Simulation summary

RPBE ΔSCF on r2SCAN+rVV10 geometries run on clean Ir(111), surface Ir atom (bonded to 9 Ir, and to C of the adsorbate; 0.1 Å above the adsorbate-free surface's top heavy atom) beside intact adsorbed acetylacetone (enol), surface concentration Γ = 0.98 nm⁻² (remark: its lab check passed, but had no case like this) finished: Ir 4f7/2 core-level binding energy relative to EF (calibrated against one experimental peak) = 60.39 eV, Ir 4f7/2 core-level shift with respect to the substrate line = -0.41 eV
HSE06 on r2SCAN geometries run on amorphous In-Ga-Zn-O (In:Ga:Zn = 4:2:3), O atom (bonded to 2 In and 1 Ga; 3.18 Å from the defect) at an O vacancy holding one H (charge -1; as H on metal; the missing O was bonded to 3 In and 1 Zn; nearest metals In at 1.9 Å, In at 2.2 Å, In at 2.2 Å, In at 2.4 Å and Zn at 2.9 Å) (remark: such values missed their lab check; a learned potential made the glass; it may ionize in a larger cell; metals trap two of the electrons, and in HSE06 such forms are almost never as stable as charge +1) finished: NQCC C_Q for ¹⁷O = 4.30 MHz
PBEsol ΔSCF on r2SCAN+rVV10 geometries run on clean W(110), C atom (bonded to H and 2 C, and to 2 W of the surface; one of 2 alike) of intact adsorbed (2,4-dimethylpentadienyl)(ethylcyclopentadienyl)ruthenium, surface concentration Γ = 0.88 nm⁻² (remark: not checked against measurements; partly dissociated, with a bond stretched by over 18%) finished: core-level C 1s binding-energy shift (relative to C bonded to H, 2 C and Ru in gaseous Ru(EtCp)(dmpd), 1.43, 1.43 and 2.19 Å from its heavy neighbours, after adding the adsorbate-free surface's work function) = -0.55 eV
DFT-r2SCAN run on glassy In2O3, In atom (bonded to 4 O; to 5 O without the defect; 3.70 Å from the defect) at an O vacancy (charge 0; the missing O was bonded to 4 In; nearest metals In at 1.8 Å, In at 2.0 Å, In at 2.6 Å, In at 3.0 Å and In at 3.7 Å) (remark: not checked against measurements; a learned potential made the glass; it may ionize in a larger cell; with the core hole its sign may differ) finished: initial-state In 1s core-level binding energy shift relative to the In average in the defect-free film = 0.36 eV, initial-state chemical shift of the In 1s XPS binding energy from the same atom's defect-free value = 0.23 eV